DFT results

[DFT (PBEsol)] LuInSb2O8 [Cm]: conduction-band effective mass = 0.32 m_0
[r2SCAN meta-GGA] Si4C3Ge [P-43m], +1% biaxial strain in the (001) plane: average volume per atom = 12.8 Å³/atom
[PBEsol on HSE06 bands + spin-orbit coupling] Sc2S2Te [Immm], +1.5% biaxial strain in the (100) plane: 300 K electron mobility averaged over x, y and z = 49.94 cm² V⁻¹ s⁻¹, mean mobility of electrons parallel to the strained plane at room temperature = 55.53 cm² V⁻¹ s⁻¹, electron mobility μe normal to the strain plane at room temperature = 38.76 cm² V⁻¹ s⁻¹, directionally averaged hole mobility at room temperature = 132.7 cm² V⁻¹ s⁻¹, average μh in the strain plane at room temperature = 74.74 cm² V⁻¹ s⁻¹, hole mobility perpendicular to the strained plane at room temperature = 248.6 cm² V⁻¹ s⁻¹
[DFT (PBEsol)] chalcopyrite ZnSiN2, -1.2% biaxial strain in the (001) plane (remark: without LO-TO splitting): highest optical phonon frequency at Γ = 894 cm⁻¹
[r2SCAN meta-GGA] chalcopyrite CdSiP2: average ε∞ = 9.607, directionally averaged long-wavelength refractive index = 3.100 [measured: refractive index 3.379 (at 632.8 nm, along c, 300 K)]
[r2SCAN meta-GGA] Mg4Zn3O7 [I4/mmm]: heat of formation = -2.40 eV/atom
[DFT (PBEsol)] CuYSe2 [P3m1]: average volume per atom = 25.4 Å³/atom
[BEEF-vdW] Co3Ag2Cu [C2/m]: net magnetic moment μ = 0.85 μB/atom